Simulation summary

r²SCAN+D3(BJ) predicts that a 2D form of ordered In0.5Ga0.5S (space group P6_3mc) (3 layers) (remark: doubtful) has an ionization energy of 6.61 eV.

HSE06 hybrid DFT predicts that a film, in (010) orientation, of Ca2VO4 (about 14 Å thick (on the ordered crystal's own axes), with Pb for the outermost Ca) has an ionization energy of 5.21 eV.

r²SCAN+rVV10 predicts that a 2D form of orthorhombic SiP2 (space group Pnma) (1 layer) has an ionization energy of 5.91 eV.

r²SCAN+rVV10 gives Rb2NiBr4Cl2(101) surface (space group I4/mmm) (5.8 Å film) an ionization energy of 6.22 eV.